crystal	system	theory	remark	result
hydroxylated ($\bar{1}$11) surface of monoclinic HfO$_2$ with 2.3 terminal and 2.3 bridging OH groups per nm²	surface Hf atom (bonded to 6 O, and to N of the adsorbate; 1.5 Å below the adsorbate-free surface's top heavy atom) beside intact adsorbed SiMe3(NMe2), at a coverage of 0.76/nm²	HSE06 ΔSCF on r2SCAN+rVV10 geometries	its lab check passed, but had no case like this; less sure for a transition metal in a compound	Hf 4f7/2 binding energy shift relative to the substrate peak 0.24 eV
α-cristobalite SiO$_2$(101) surface with 4.9 single silanol groups per nm²	Hf atom (in a molecule with no bond to the surface; bonded to O and 11 C) of intact adsorbed Hf(MeCp)2Me(OMe), at a coverage of 0.61/nm²	PBEsol ΔSCF on r2SCAN+rVV10 geometries	not checked against measurements; less sure for a transition metal in a compound	core-level Hf 4f7/2 binding-energy shift (relative to Hf bonded to O and 11 C in gaseous Hf(MeCp)2Me(OMe)) 0.31 eV
β-Si$_3$N$_4$(0001) (6.0 NH$_2$/nm², 6.0 NH/nm²)	Hf atom (in Cl2H3HfN2; bonded to 2 N and 2 Cl, and to 4 N of the surface) of the adsorbed product of the step N-HfCl3* + N2H4 → N-HfCl2(NHNH2)* + HCl (earlier: HfCl4 binds at N-H and loses Cl as HCl), at a coverage of 0.67/nm²	HSE06 ΔSCF on r2SCAN+rVV10 geometries	not checked against measurements; the product may have lower forms; less sure for a transition metal in a compound	ΔBE(Hf 4f7/2) vs. gas-phase HfCl$_4$ (reference Hf bonded to 4 Cl) -4.30 eV